## LaAt3 [Cmcm]
r2SCAN+rVV10 results
calculated bandgap: 1.8 eV

## Sc2Mg2Zn [I4/mmm]
DFT-r2SCAN results
Bader volume averaged over Sc sites: 15.2 Å3
Bader volume averaged over Mg sites: 24.4 Å3
Bader volume averaged over Zn sites: 27.3 Å3

## ZrGeAs [P4/nmm]
DFT-r2SCAN results
free-carrier plasma frequency: 5.10 eV
Fermi-surface rms average of v_F: 7.95 ×10⁵ m/s
ρ_0 × λ: 16.0 ×10⁻¹⁶ Ω m²
lowest free-carrier plasma energy: 2.35 eV
maximum plasma frequency: 6.03 eV
electrical resistivity times electron mean free path (ρ·λ) for transport along the best axis: 11.7 ×10⁻¹⁶ Ω m²

## Cu4AgZn2 [Immm]
DFT-r2SCAN results
number of electrons in occupied 3d states per Cu atom: 9.8
mean energy of the filled copper 3d states measured from the Fermi level: -3.06 eV
number of electrons in occupied 4d states per Ag atom: 9.9
mean energy of the filled silver 4d states measured from the Fermi level: -5.15 eV
number of electrons in occupied 3d states per Zn atom: 10
mean energy of the filled zinc 3d states measured from the Fermi level: -7.60 eV

## Pt4SeS3 [P-4m2]
DFT-r2SCAN results
E_f: -0.5 eV atom⁻¹

## LaMnNi4 [Cmmm]
DFT-r2SCAN results
magnetic moment: 0.8 μB per atom

## Zr2NiRu [P4/mmm]
DFT-r2SCAN results
reflectivity for light of wavelength 450 nm: 43 %
reflectivity for light of wavelength 550 nm: 50 %
reflectivity for light of wavelength 633 nm: 50 %
reflectivity for light of wavelength 650 nm: 51 %

## Sc3Hf5P8 [R-3m]
DFT-r2SCAN results
bulk modulus: 132 GPa

## CrTi4S8 [C2/m]
DFT-r2SCAN results
elastic tensor component C46: -6.3 GPa

## BaAuIn5 [P4/mmm]
DFT-r2SCAN results
nearest-neighbour Au–In distance: 2.91 Å
first-neighbor distance r(In–In): 3.08 Å
nearest-neighbour Ba–In distance: 3.45 Å

## talc (Mg3Si4O10(OH)2) [P-1]
r2SCAN+rVV10 results
effective hole mass along a direction 7 degrees from the crystallographic b axis: 4.2 mₑ
effective mass of holes at 11° to the bc-plane normal: 5.5 mₑ

## Sb2Se2BrCl [P3m1]
DFT-HSE06 results
calculated bandgap: 1.3 eV

## LiTlNpSe3 [Cmcm]
r2SCAN+rVV10 results
E_f: -1.3 eV atom⁻¹

## InVCl2F [P4/mmm]
r2SCAN+U results
maximum spin moment within an atomic sphere: 2.20 μ_B

## Sc2SbTe [R3m]
r2SCAN+rVV10 results
reflectivity for light of wavelength 450 nm: 38 %
reflectivity for light of wavelength 550 nm: 42 %
reflectivity for light of wavelength 633 nm: 39 %
reflectivity for light of wavelength 650 nm: 38 %

## RhIrP6 [C2/m]
DFT-r2SCAN results
calculated bandgap: 0.0 eV

## shannonite (Pb2O(CO3))
r2SCAN shifted to the HSE06 gap results
n_∞: 2.04
electronic dielectric constant: 4.15
index of refraction at 589 nm: 2.10
birefringence in the long-wavelength limit: 0.120
Δn at 589 nm: 0.134
ν_d: 23

## Cu4Al [P21/m]
DFT-r2SCAN results
unscreened Drude plasma frequency ħω_p: 7.69 eV
lowest of the three principal unscreened plasma energies: 6.56 eV
lowest plasmon energy: 13.84 eV
−Re(ε)/Im(ε) at a wavelength of 633 nm: 2.6
solar absorptance at zero transmittance: 22 %
daylight transmittance of a 10 nm film: 43 %

## Rb3BiCd2O6 [C2/m]
DFT-HSE06 results
calculated E_g^dir: 2.64 eV
bandgap calculated with spin–orbit coupling (SOC): 2.51 eV
calculated smallest same-k valence-to-conduction gap with SOC: 2.66 eV

## HgIn2ThI6 [R3]
r2SCAN+rVV10 results
E_f: -0.8 eV atom⁻¹

## Cs4Zn2PbSn [Amm2], Sn-119 Moessbauer spectrometry
DFT-r2SCAN results
Sn isomer shift relative to CaSnO3 or SnO2: 2.01 mm/s
ΔE_Q(Sn): -0.20 mm/s
electric field gradient (EFG) V_zz at tin nuclei: 2.20 ×10²¹ V/m²
η_Q(Sn): 0.68

## Tl5SbSe4 [C2/m]
r2SCAN shifted to the HSE06 gap+SOC results
refractive index for 589 nm light polarised at an angle of 5° to the a-axis: 4.24
RI at 589 nm (close to the ab-plane normal): 4.94
refractive index for 589 nm light polarised parallel to the b-axis: 5.04

## HfMoO4 [C2/m]
r2SCAN+U results
shear modulus: 101 GPa
Young's modulus of elasticity: 264 GPa
Poisson's ratio: 0.31
mass per unit volume: 7.72 g/cm^3
bulk modulus under hydrostatic loading: 226 GPa
A^U: 2.0

## Li4SnIrO6 [C2]
r2SCAN shifted to the HSE06 gap results
n_∞: 2.22
electronic dielectric constant: 4.95
index of refraction at 589 nm: 2.17
birefringence in the long-wavelength limit: 0.479
Δn at 589 nm: 1.622
direct absorption onset at α = 1 μm⁻¹: 1.72 eV

## PtCuZn3 [C2/c]
DFT-r2SCAN results
elastic tensor component C44: 45.6 GPa
elastic tensor component C55: 32.5 GPa
elastic tensor component C66: 54.7 GPa
elastic tensor component C15: 26.0 GPa
elastic tensor component C25: -25.8 GPa
elastic tensor component C35: -8.3 GPa

## Na2CrCl4 [P21/c]
r2SCAN+U results
Bader volume averaged over Na sites: 9.6 Å3
Bader volume averaged over Cr sites: 12.1 Å3
Bader volume averaged over Cl sites: 31.1 Å3

## C6H16Cl2GeN8 [C2/c]
r2SCAN+rVV10 results
energy offset between the first and second valence bands: 0.00 eV

## Y2Pt4ZnSi3 [P-4m2]
DFT-r2SCAN results
lightness (L*): 73
a*: 5
CIELAB b* (+ yellow, − blue): 9
chroma C*: 10

## Sc4Ni2Pd [R-3m]
DFT-r2SCAN results
magnitude of C_Q(Pd): 6.20 MHz
highest ν_NQR(Pd): 1.86 MHz

## BaAu2P4 [Fddd]
DFT-r2SCAN results
K/μ: 2.91
longitudinal speed of sound: 3.17 km s⁻¹
speed of sound (transverse waves): 1.54 km s⁻¹
average speed of sound: 1.73 km s⁻¹
θ_D: 180 K
κ_L,min: 0.43 W/(m·K)

## Li2TlAlTe4 [I-4]
r2SCAN+rVV10 results
ab-plane hole mass: 0.87 mₑ
hole eff. mass (c direction): 0.76 mₑ

## Pd4GeSe8 [R-3m]
DFT-r2SCAN results
nearest-neighbour Pd–Se distance: 2.52 Å
nearest-neighbour Ge–Se distance: 2.65 Å